formula, symmetry, method, absorption cross section per unit volume of a small sphere in water from 400 to 700 nm [μm²/μm³], absorption cross section per unit volume of a small sphere in water from 700 to 1350 nm [μm²/μm³]
LaNi4As2, "R-3m, rhombohedral", r²SCAN, 21, 7.1
ZrTaC, "P3m1, trigonal", r²SCAN, 13, 5.7
SnBi, "C2/m, monoclinic", r2SCAN+rVV10, 6.4, 1.4
ZrNbB4, P6/mmm, r²SCAN, 18, 4.7
Ta8Mn, "I4/mmm, tetragonal", r²SCAN, 16, 4.5
YbGa4, "C2/m, monoclinic", r²SCAN, 9.2, 3.7
La3Ag2Zn2, "Immm, orthorhombic", r²SCAN, 28, 4.1
LaAgSn, "P-6m2, hexagonal", r²SCAN, 17, 5.5
BaMg12Au6, "R-3m, rhombohedral", r²SCAN, 17, 3.4
BaCuGa6, "P4/mmm, tetragonal", r²SCAN, 12, 4.6
Y2TiRh4P3, "P-4m2, tetragonal", r²SCAN, 11, 5.1
FeNi5Pd2, "I4/mmm, tetragonal", r²SCAN, 14, 3.0
SrHg2, Imma, r²SCAN, 26, 6.5
Y6AlS4, "Cmcm, orthorhombic", r²SCAN, 33, 7.4
Ba3Ir4Ga4, I-43m, r²SCAN, 19, 7.9
Y4AuCSb, "Cmcm, orthorhombic", r²SCAN, 16, 7.1